Task: estimate the PBEsol result for Rb₂CaI₃Cl (No. 71).
Answer: incompressibility 15 GPa

Task: estimate the SOGGA result for Lu₂NiZn (No. 225).
Answer: incompressibility 90 GPa

Q: What does PET-OMAD-S (machine-learned potential) give for AlInN2 (P-4m2)?
A: The incompressibility is 163 GPa.

Q: What does SevenNet-l3i5 (machine-learned potential) give for BaCdOS (No. 186)?
A: The incompressibility is 50 GPa.

Task: estimate the Stillinger-Weber (force field) result for Hg₆S₃Se₂Te (No. 157).
Answer: incompressibility 57 GPa

Task: estimate the PBEsol result for RbNaIn₂Si₂ (No. 99).
Answer: incompressibility 23 GPa

Q: What does PBEsol give for Ta₂Hf₂MoP₅ (No. 187)?
A: The incompressibility is 185 GPa.

Task: estimate the r2SCAN result for iridarsenite (iridium diarsenide).
Answer: incompressibility 169 GPa

Q: What does PBEsol give for Mg₂Zn₅S₇ (No. 160)?
A: The incompressibility is 71 GPa.

Q: What does MACE-MPA-0 (machine-learned potential) give for Hf₃NbCN₃ (No. 47)?
A: The incompressibility is 294 GPa.

Q: What does PET-OMat-S (machine-learned potential) give for Mo₂NbRu₂Cu (No. 99)?
A: The incompressibility is 210 GPa.

Task: estimate the PBEsol result for LiCd₂InS₄ (No. 121).
Answer: incompressibility 48 GPa

Task: estimate the PBEsol result for MoPt₅ (No. 65).
Answer: incompressibility 289 GPa

Q: What does PET-OMat-S (machine-learned potential) give for YZr₂N₃ (No. 164)?
A: The incompressibility is 204 GPa.

Task: estimate the PET-OMat-S (machine-learned potential) result for Mg2Si2P3As (C2).
Answer: incompressibility 67 GPa

Task: estimate the LDA result for CrCo2 (P63/mmc).
Answer: incompressibility 303 GPa

Q: What does PBEsol give for InGa₅P₃Sb₃ (No. 156)?
A: The incompressibility is 60 GPa.

Q: What does PBEsol give for MgHg₄SSeTe₃ (No. 8)?
A: The incompressibility is 44 GPa.

Q: What does PBEsol give for Ta₂Nb₄Mo₃W₃ (No. 8)?
A: The incompressibility is 246 GPa.

Task: estimate the rVV10 result for HgAlSI (P3m1).
Answer: incompressibility 24 GPa

Q: What does PET-OMat-S+D3(BJ) (machine-learned potential) give for GaAlSb₂ (No. 12)?
A: The incompressibility is 48 GPa.

Task: estimate the SevenNet-l3i5 (machine-learned potential) result for La4Se3SCl4 (Pm).
Answer: incompressibility 59 GPa

Q: What does PET-MAD-S 1.6 (machine-learned potential) give for Sr₂CaSnTe₄ (No. 10)?
A: The incompressibility is 38 GPa.

Task: estimate the PBEsol result for GaAlAsSb (No. 25).
Answer: incompressibility 60 GPa